Calculated properties

r2SCAN meta-GGA gives a self-trapped electron in ZnO (remark: no self-trapped carrier was found) a trapping energy of 0.00 eV.